Calculated properties

Within r2SCAN on HSE06 geometries, the Si_{Al}–S_{N} pair in AlN (+1 charge state, S = 1/2, symmetry close to Cs) is found to have a combined contribution of all aluminum atoms to the net spin magnetisation of 0.25 electrons, a combined contribution of all nitrogen atoms to the net spin magnetisation of 0.36 electrons, a combined contribution of all sulfur atoms to the net spin magnetisation of 0.01 electrons and a combined contribution of all silicon atoms to the net spin magnetisation of 0.38 electrons.
The O_{i}–La_{Al} pair in corundum (Al2O3) (+2 charge state, S = 1, near-C1 symmetry) was studied in r2SCAN on HSE06 geometries, where its combined contribution of all aluminum atoms to the net spin magnetisation equals -0.01 electrons, its combined contribution of all lanthanum atoms to the net spin magnetisation equals 0.03 electrons and its combined contribution of all oxygen atoms to the net spin magnetisation equals 1.99 electrons.